DFT results

trigonal In$_2$PdY$_3$ in P$\bar{3}$m1 by PET-OMAD-S (machine-learned potential) → elastic stiffness constant C$_{44}$ 18.39 GPa, Poisson's ratio (Hill) 0.418, longitudinal sound speed in the polycrystalline material 3.485 km s⁻¹, transverse sound velocity v$_t$ of the polycrystalline aggregate 1.306 km s⁻¹, Debye temperature from elastic constants 152.9 K
rhombohedral NbLu$_2$LiO$_6$ in R3 by SevenNet-0+D3(BJ) (machine-learned potential) → elastic stiffness constant C$_{44}$ 48.56 GPa, Poisson's ratio (Hill) 0.203, longitudinal sound speed in the polycrystalline material 4.182 km s⁻¹, transverse sound velocity v$_t$ of the polycrystalline aggregate 2.554 km s⁻¹, Debye temperature from elastic constants 362.0 K
trigonal PbSiCSn in P3m1 by HISS → elastic stiffness constant C$_{44}$ -2.05 GPa
CdGa2SnAs4 in I-42m by PET-MAD-S 1.6 (machine-learned potential) → elastic stiffness constant C$_{44}$ 40.21 GPa, Poisson's ratio (Hill) 0.276, longitudinal sound speed in the polycrystalline material 4.241 km s⁻¹, transverse sound velocity v$_t$ of the polycrystalline aggregate 2.358 km s⁻¹, Debye temperature from elastic constants 265.5 K
tetragonal Hg$_2$CdS$_3$ in I$\bar{4}$m2 by DFT-LDA → elastic stiffness constant C$_{44}$ 25.41 GPa, Poisson's ratio (Hill) 0.385, longitudinal sound speed in the polycrystalline material 3.603 km s⁻¹, transverse sound velocity v$_t$ of the polycrystalline aggregate 1.556 km s⁻¹, Debye temperature from elastic constants 180.5 K
MgZn4 in I4/m by MACE-MPA-0 (machine-learned potential) → elastic stiffness constant C$_{44}$ 10.38 GPa, Poisson's ratio (Hill) 0.393, longitudinal sound speed in the polycrystalline material 3.472 km s⁻¹, transverse sound velocity v$_t$ of the polycrystalline aggregate 1.456 km s⁻¹, Debye temperature from elastic constants 194.1 K
trigonal In$_2$B$_2$NSb$_3$ in P3m1 by PET-OMAD-S (machine-learned potential) → elastic stiffness constant C$_{44}$ 4.75 GPa, Poisson's ratio (Hill) 0.369
Ti2TaRh3 in P4/mmm by SevenNet-l3i5 (machine-learned potential) → elastic stiffness constant C$_{44}$ 15.02 GPa, Poisson's ratio (Hill) 0.423, longitudinal sound speed in the polycrystalline material 4.245 km s⁻¹, transverse sound velocity v$_t$ of the polycrystalline aggregate 1.551 km s⁻¹, Debye temperature from elastic constants 210.1 K
TiWCN in I41md by PET-OMat-S (machine-learned potential) → elastic stiffness constant C$_{44}$ 93.76 GPa, Poisson's ratio (Hill) 0.291, longitudinal sound speed in the polycrystalline material 6.620 km s⁻¹, transverse sound velocity v$_t$ of the polycrystalline aggregate 3.594 km s⁻¹, Debye temperature from elastic constants 550.2 K
tetragonal BiCa$_2$LiO in P4/mmm by MACE-MPA-0 (machine-learned potential) → elastic stiffness constant C$_{44}$ 47.81 GPa, Poisson's ratio (Hill) 0.188, longitudinal sound speed in the polycrystalline material 4.550 km s⁻¹, transverse sound velocity v$_t$ of the polycrystalline aggregate 2.822 km s⁻¹, Debye temperature from elastic constants 337.2 K
Rb2NaRhBr6 in P-3m1 by PET-MAD-S 1.6 (machine-learned potential) → elastic stiffness constant C$_{44}$ 3.77 GPa, Poisson's ratio (Hill) 0.252, longitudinal sound speed in the polycrystalline material 2.241 km s⁻¹, transverse sound velocity v$_t$ of the polycrystalline aggregate 1.290 km s⁻¹, Debye temperature from elastic constants 133.3 K
tetragonal Ag$_3$ScY$_2$ in P4/mmm by PET-OMAD-S (machine-learned potential) → elastic stiffness constant C$_{44}$ 38.04 GPa, Poisson's ratio (Hill) 0.328, longitudinal sound speed in the polycrystalline material 3.990 km s⁻¹, transverse sound velocity v$_t$ of the polycrystalline aggregate 2.017 km s⁻¹, Debye temperature from elastic constants 241.3 K
tetragonal Cu$_2$CoBaO$_4$ in P4/mmm by CHGNet 0.3.0 (machine-learned potential) → elastic stiffness constant C$_{44}$ 13.81 GPa, Poisson's ratio (Hill) 0.330, longitudinal sound speed in the polycrystalline material 4.240 km s⁻¹, transverse sound velocity v$_t$ of the polycrystalline aggregate 2.136 km s⁻¹, Debye temperature from elastic constants 287.7 K
Zn4SSeTe2 in R3m by Stillinger-Weber (force field) → elastic stiffness constant C$_{44}$ 27.25 GPa, Poisson's ratio (Hill) 0.325, longitudinal sound speed in the polycrystalline material 5.008 km s⁻¹, transverse sound velocity v$_t$ of the polycrystalline aggregate 2.552 km s⁻¹, Debye temperature from elastic constants 291.5 K
tetragonal HfCaN$_2$ in I4$_1$/amd by DFT (PBEsol) → elastic stiffness constant C$_{44}$ 43.80 GPa, Poisson's ratio (Hill) 0.289, longitudinal sound speed in the polycrystalline material 6.078 km s⁻¹, transverse sound velocity v$_t$ of the polycrystalline aggregate 3.312 km s⁻¹, Debye temperature from elastic constants 472.3 K
hexagonal MoTi$_2$B$_6$ in P6/mmm by MACE-MPA-0 (machine-learned potential) → elastic stiffness constant C$_{44}$ 282.7 GPa, Poisson's ratio (Hill) 0.157, longitudinal sound speed in the polycrystalline material 10.76 km s⁻¹, transverse sound velocity v$_t$ of the polycrystalline aggregate 6.863 km s⁻¹, Debye temperature from elastic constants 1095 K